Y7Pt3 [P63mc], neutral V(Pt) defect | r²SCAN | M_tot(with vacancy) − M_tot(pristine) -0.84 Bohr magnetons
arsenopyrite iron arsenic sulfide, neutral V(As) defect | r²SCAN+rVV10 | M_tot(with vacancy) − M_tot(pristine) 1 Bohr magnetons
Ag2InGaS4 [I-4], neutral V(Ag) defect | r²SCAN | M_tot(with vacancy) − M_tot(pristine) 0.00 Bohr magnetons
GeSiTe3 [R-3], neutral V(Ge) defect | r²SCAN+rVV10 | M_tot(with vacancy) − M_tot(pristine) 0.00 Bohr magnetons